According to DFT-r2SCAN, Bi6MoO12 (R-3) (temperature: 300) has a largest eigenvalue of κ_lat (r2SCAN, phonon BTE, T = 300 K) of 1.54 W/mK, a lattice thermal conductivity along the least conductive direction at 300 K (BTE, r2SCAN) of 1.07 W/mK, a highest-to-lowest directional ratio of lattice thermal conductivity κl at 300 K obtained by solving the BTE with r2SCAN force constants of 1.44, an average lattice thermal conductivity κL at 300 K without isotope scattering (Boltzmann transport equation, r2SCAN) of 1.23 W/mK, a r2SCAN average phonon linewidth-to-frequency ratio at 300 K of 7.9 % and a relative coherence contribution to the lattice thermal conductivity at 300 K (r2SCAN) of 45 %.
At the r2SCAN+rVV10 level, glaserite-type K3Na(SeO4)2 (P-3m1) shows a crystallographic density Dx of 3.29 g cm⁻³, a decomposition energy (negative if stable) of -8 meV/atom and a cohesion energy of 3.88 eV atom⁻¹.